## wurtzite AlN (P63mc), B on Al's site next to a vacancy of N, charge 0, spin 1/2, about Cs symmetry, nucleus: Al with 4 N at 1.88 to 1.94 Å, 3.01 Å from the atom with the most spin
HSE results
quadrupole coupling constant CQ(²⁷Al): 3.09 MHz
electric field gradient asymmetry parameter: 0.58
atomic spin population (Voronoi partitioning): 0.009 electrons
s contribution to the site's PAW-sphere spin magnetisation: 0.002 electrons
local p-channel spin population (PAW-sphere projection): 0.002 electrons
d-orbital spin population in the atom's PAW sphere: 0.001 electrons